DFT results

heavily bismuth-doped Si₃Ge (P-4m2) with 12.5% germanium-site substitution (1.5×10²¹ cm⁻³), atomically ordered alloy, neutral dopants on a regular lattice, r2SCAN cell of the dopant-free crystal, SOC off by LAK on r²SCAN geometries (remark: the same calculation in HSE06 missed its lab check; the Fermi level is uncertain; the sampled k-points may miss some valleys) => height of the Fermi level above the valence band top 1.263 eV
Ru(0001) (clean surface), reaction Ru(tmm)(CO)3 → Ru(tmm)(CO)2* + CO* (Ru(tmm)(CO)3 = tricarbonyl(trimethylenemethane)ruthenium) at a full inhibitor layer of N,N-dimethylaniline (bound by PhNMe2 → C8H10N* + ½ H2; 1.9 per nm²), less one molecule per cell,, 1.57 nm² surface unit cell by rev-vdW-DF2//r²SCAN+rVV10 (remark: not checked against measurements) => apparent barrier (transition state vs. separated reactants) -3.62 eV, inhibitor-induced shift in transition-state energy (inhibited minus uninhibited surface, each at its best site) -0.28 eV, reaction energy from the separated reactants to the adsorbed products -3.82 eV
Al3Ni in Pnma by RPBE (remark: not checked against measurements) => E_f(Schottky) per formula unit, defects at infinite separation 5.04 eV, E_f of an antisite pair at infinite separation 2.43 eV, Al Frenkel pair formation energy for well-separated defects 3.57 eV, Ni Frenkel pair formation energy for well-separated defects 2.06 eV
wurtzite gallium mononitride, interstitial Ru atom by DD-RSH-CAM => nearest-neighbour Ru–N distance, charge state +3 2.08 Å, nearest-neighbour Ru–N distance, charge state +2 2.17 Å, nearest-neighbour Ru–N distance, charge state +1 2.18 Å, nearest-neighbour Ru–N distance, charge state 0 1.80 Å, nearest-neighbour Ru–N distance, charge state -1 1.95 Å
free-standing fluorite (Fm-3m) CeO₂(100) slab with 6 cation layers, without adsorbed species by one-shot HSE06 on r²SCAN+rVV10 orbitals and geometries (remark: not checked against measurements) => surface energy γ (mean of both faces) 1.51 J m-2, energy relative to the bulk cubic (fluorite, Fm-3m) phase 462.6 meV per cation
Ti(CH₃)Cl₃* → TiCl₃* + CH₃* on TiSi₂(021) (C49, Si-term., a < c < b) by harmonic transition-state theory on RPBE//rev-vdW-DF2 (remark: DFT didn't follow the whole path; the reactant is unbound in this method, so this means little) => log10 of the forward rate constant in s⁻¹ at 200 °C 1.7, log10 of the forward rate constant in s⁻¹ at 300 °C 3.4, log10 of the forward rate constant in s⁻¹ at 400 °C 4.7
W–O bond-breaking reaction of the WO₃ model cluster WO₂(OH)-OWO₂OH with HO₂⁻ (O–O bond retained) in water, 3 extra explicit H2O, [etchant] = 1 M, incoming ligand coordinates to the metal first by LC-ωPBE-D3(BJ)/SMD//B3LYP-D4 (remark: this method missed its lab check; the change with temperature is unreliable; rough, as its top isn't a saddle; the metal has fewer neighbors than in many solids, so may react far more easily than its film; the metal may hold too few waters; ωB97M-V's barriers on metals are below measured ones; forms with a further bridge, which can be much lower, were left out) => log10 k (Eyring, per bond, k in s⁻¹, 80 °C, 1 M etchant) 8.3
AlN, layered hexagonal, buckling suppressed by constraint, cation-site dopants Mg (16.7%) and Ta (8.33%), in-plane lattice fixed to that of wurtzite (0001) at -3% biaxial strain, one Al₃₆Mg₈Ta₄N₄₈ special quasirandom structure by r²SCAN+rVV10 (remark: not checked against measurements) => cell length a 3.084 Å, lattice constant c 4.641 Å
TaCl₅ on the bare molybdenum (110) surface, coverage 0.89 per nm², reacted: split into TaCl3 (on Mo) and 2 × Cl (on Mo), 2 Ta-Cl bonds opened by r²SCAN+rVV10 (remark: this method missed its lab check; other products may be lower) => adsorption energy of the reacted state relative to the gas-phase molecule (negative if exothermic) -5.43 eV
(101̄0) 180° domain wall in wurtzite Ga₀.₈₃₃B₀.₁₆₇N, IDB* zigzag wall, one random alloy configuration, 216-site supercell by HSE06 on r²SCAN+rVV10 geometries (remark: not checked against measurements) => domain wall energy 320 mJ/m², average domain wall migration barrier per unit area for a one-step advance of a flat wall 548 mJ/m²
the aqueous equilibrium [SbF2(OH)4]⁻ + HF ⇌ [SbF3(OH)3]⁻ + H2O by ωB97M-V/SMD//B3LYP-D4 with 12 explicit outer waters (remark: not checked against measurements, and ωB97M-V/SMD's mean absolute error on binding constants is 1.8 log units) => log Keq at 25 °C 3.5, standard Gibbs free energy of reaction at 25 °C -19.9 kJ/mol
gas-phase dissociation Ru(dmbd)(CO)2 → Ru(dmbd)(CO) + CO, dmbd: 2,3-dimethylbutadiene by r²SCAN-D4//ωB97X-D3(BJ) (remark: not checked against measurements) => dissociation energy at 0 K 2.17 eV